r2SCAN with HSE06 band edges gives an arsenic atom occupying a gallium lattice site in ordered Ga<sub>0.75</sub>Al<sub>0.25</sub>P (space group P-43m, No. 215) (ordered alloy) (remark: such peaks were too low in GaN) an emission peak if radiative (hole capture at charge 0) of 1.03 eV.